When an intermediate of the gas-phase ligand exchange HfF4 + AlCl3 → HfClF3 + AlCl2F (singlet, with both the old and the new bonds) is calculated with PBE0-D3(BJ)//ωB97X-D3(BJ) (remark: not checked against measurements), the enthalpy relative to the separated reactants at 298 K is -126.4 kJ/mol.

We ran ωB97M-V//ωB97X-D3(BJ) on a ligand-transfer intermediate in the gas-phase reaction BBr3 + AlH3 → BHBr2 + AlH2Br (singlet, both breaking and forming bonds present) (remark: not checked against measurements) and found that its enthalpy relative to the separated reactants at 298 K is -111.5 kJ/mol.

We ran ωB97M-V//ωB97X-D3(BJ) on the reactant-complex minimum on the gas-phase potential energy surface for NH3 + cyclo[OSiH2OSiH2] → NH2SiH2OSiH2OH (singlet; second reactant: a molecular model of a siloxane ring of two Si; surface modeled: silica) (remark: not checked against measurements) and found that its enthalpy relative to the separated reactants at 298 K is -40.2 kJ/mol.

When the reactant complex of the gas-phase reaction HfCpCl3 + HOSiH2OSiH2OH → Hf(OSiH2OSiH2OH)Cl3 + CpH (singlet; second reactant: a molecular model of a pair of neighbouring silanols; surface modeled: silica) is calculated with r²SCAN-D4//ωB97X-D3(BJ) (remark: not checked against measurements), the enthalpy relative to the separated reactants at 298 K is -81.9 kJ/mol.